Computed values

Calculations on the (110) surface of Er2Si2O7 (C2/m) (5.3 Å film) with HSE06 yield an ionization potential of 7.33 eV.
Calculations on NaSrBO3 (C2/m) with PBEsol yield an electron band mass of 0.50 m₀.